Calculated properties

Formula	System	Theory	Mean qB(Gd) [e]	Mean qB(Zr) [e]	Mean qB(O) [e]
Gd-substituted Pbca ZrO₂ (antipolar orthorhombic), Gd/(all cations) = 6.25%, compensating O vacancy site fraction = 1.56%	epitaxially strained to the (111) plane of the polar phase at 0% biaxial strain, in its own lowest-energy orientation, single Zr₃₀Gd₂O₆₃ SQS	r²SCAN+rVV10	2.19	2.69	-1.35